MgZnSe₂ [P4̄m2], Ti-for-Zn substitution, ordered alloy by r²SCAN+rVV10 => nearest-neighbour Ti–Se distance, charge state 0 2.58 Å, displacement of Ti from the lattice site in charge state 0 0.00 Å